DFT results

[r2SCAN] As2La3S in Immm: average volume per atom = 28.4 Å^3/atom
[r²SCAN+rVV10] Ga2Ge6Sc3TeZr6 in Pnma: average volume per atom = 19.4 Å^3/atom
[r²SCAN+rVV10] CoGaS3 in P-3m1: average volume per atom = 17.6 Å^3/atom
[r2SCAN] intermetallic Ti3NbAl2 in P-3m1: average volume per atom = 16.6 Å^3/atom
[r2SCAN] NiGaSi in Pnma: average volume per atom = 13.6 Å^3/atom
[r²SCANh] La7NiO32Ta7Th in P1: average volume per atom = 13.3 Å^3/atom
[r2SCAN] Ba6Ge14O54OsSi9 in Pm: average volume per atom = 13.6 Å^3/atom
[r2SCAN] C2Ge2Ta3 in R-3m: average volume per atom = 13.8 Å^3/atom
[r2SCAN] BCTaZr in Cmcm: average volume per atom = 12.3 Å^3/atom
[r2SCAN] B4F2Ti3 in P-3m1: average volume per atom = 9.8 Å^3/atom
[r²SCAN+rVV10] LiMgSb in P42/mmc: average volume per atom = 24.1 Å^3/atom
[r2SCAN] rubidium palladium arsenide RbPd2As2 in C2/m: average volume per atom = 25.1 Å^3/atom
[r2SCAN] Ti2Fe4SnSi in P4/mmm: average volume per atom = 12.3 Å^3/atom
[r2SCAN] Ca3Pd2C12 in R-3m: average volume per atom = 12.3 Å^3/atom
[r2SCAN] beryllium tungsten oxide BeWO4 in P3_121: average volume per atom = 14.6 Å^3/atom
[r²SCAN+rVV10] Cs4S7Sb4Te in P-1: average volume per atom = 33.5 Å^3/atom